amorphous mixed oxide of indium, gallium and zinc in the atomic proportions 1:2:1, O atom (of a hydroxyl; neighbours Ga at 1.89 Å (which has 5 O), Ga at 2.05 Å (5 O); H at 1.001 Å; 1.0 Å from the defect) at interstitial H (charge +1; as a hydroxyl; nearest metals Ga at 2.4 Å, Ga at 2.4 Å, Zn at 2.6 Å, Zn at 2.7 Å and In at 2.8 Å), 1 eV broadening, energies calibrated against the measured ZnO peak
functional: r2SCAN with a full core hole
remark: not checked against measurements; a learned potential made the glass
peak cross-section of the O K-edge absorption (1st of 2 peaks): 0.97 Mb
peak cross-section of the O K-edge absorption (2nd of 2 peaks): 1.62 Mb

first saddle point for oxidation of the Ge-Si bond of GeH(SiH3)(OH)-SiH3, a cluster model of SiGe, by the ClO⁻ anion in water, 3 further explicit waters, etchant at 1 mol/L, multistep oxidation; at this point: Si-O forms
functional: ωB97M-V/SMD//B3LYP-D4
Ge-Si Wiberg bond order (bond to the leaving group): 0.94
intrinsic atomic orbital charge on the central Ge: 0.46 e
intrinsic atomic orbital charge on the leaving Si: 0.46 e

pre-reaction complex of the gas-phase protolysis In(CH3)2Cl + HCl → In(CH3)Cl2 + CH4, S = 0
functional: PW6B95-D3(BJ)//ωB97X-D3(BJ)
remark: not checked against measurements
enthalpy at 298 K relative to the separated reactants: -29.2 kJ/mol

an extra Ni atom in amorphous WO3, charge +2, Fermi level at mid-gap, mean over cells' lowest sites
functional: DD-PBE0 on r2SCAN geometries
remark: not checked against measurements; a learned potential made the glass; the glass settled further in some cells
solution energy (against a free Ni atom): -7.50 eV

monoclinic hafnium(IV) oxide (P21/c, No. 14), magnesium substitutional on hafnium next to a copper interstitial defect (Mg_Hf–Cu_i), charge +1, atom: O with 1 Cu at 1.82 Å, 2 Hf at 2.16 to 2.23 Å and 1 Mg at 2.24 Å, 1.8 Å from the defect
functional: HSE06 ΔSCF on r2SCAN geometries
remark: such values missed their lab check
core-level O 1s binding-energy shift (relative to the same site in the perfect crystal): 0.80 eV
core-level O 1s binding-energy shift (relative to the mean over O's sites in the perfect crystal): 0.54 eV

amorphous SiO2 with 4.1 OH/nm², band of the Si-O stretch of OH bonded to Hf and Si (one mode per cell) at the reacting site after the step O-H* + O-Hf(OH)3* → (O)2Hf(OH)2* + H2O (earlier: HfCl4 binds at O-H and loses Cl as HCl, then H2O replaces the grafted group's Cl with OH, releasing HCl (three times)), slab model with a cell area of 1.5 nm²
functional: rev-vdW-DF2
remark: not checked against measurements; one small patch, and a learned potential made the glass; the product may have lower forms
infrared intensity (per cell, field normal to the surface): 9.1 km/mol

Pd (Fm-3m), F trapped at a vacancy, F next to 12 Pd
functional: RPBE on rescaled r2SCAN geometries
remark: not checked against measurements; run without spin, though r2SCAN would give the crystal moments
binding energy of interstitial F to the vacancy (positive if they attract, without zero-point energy): 2.20 eV
binding energy of interstitial F to the vacancy (positive if they attract, with zero-point energy from r2SCAN): 2.25 eV

gas-phase ion-pair formation e⁻ + MnCp(CO)(OH2) → MnCp(CO)⁻ + H2O⁺ + e⁻
functional: B2GP-PLYP-D3(BJ)//ωB97X-D3(BJ)
remark: not checked against measurements; a ground state's spin is unsure; spin-contaminated
thermochemical threshold energy at 0 K: 12.31 eV